Task: estimate the WC result for the NiPtGe₂(100) surface (Pmn2₁, orthorhombic) (thickness t = 5.4 Å).
Answer: work function 4.53 eV

Q: What does PBE+D3(BJ) give for a 2D slab of PdTa₂Se₆ (C2/m, monoclinic) (2-layer)?
A: The work function is 5.11 eV.

Q: What does r2SCAN+rVV10 give for the Co₂PdPt(110) surface (Pmmm, orthorhombic) (thickness t = 6.5 Å)?
A: The work function is 5.02 eV.

Q: What does BLYP give for the rock-salt HfN(001) surface (Fm3̄m, cubic) (thickness t = 6.7 Å)?
A: The work function is 1.62 eV.
Experiment gives HfN (Fm-3m) a work function of 3.7 eV.

Task: estimate the DFT-LDA result for the SnGeSb₂Te₅(010) surface (Cm, monoclinic) (thickness t = 9.3 Å).
Answer: work function 4.92 eV

Q: What does DFT (r2SCAN) give for I_Se (site 1 of 3) in a sheet of HfSSe (1 of 9 replaced) (remark: doubtful)?
A: The work function is 4.94 eV.

Task: estimate the DFT (PBE) result for the FeCo(001) surface (Imma, orthorhombic) (thickness t = 11.9 Å).
Answer: work function 4.67 eV

Task: estimate the DFT (PBE) result for the AgTe₂Se(100) surface (I4/mmm, tetragonal) (thickness t = 8.8 Å).
Answer: work function 4.62 eV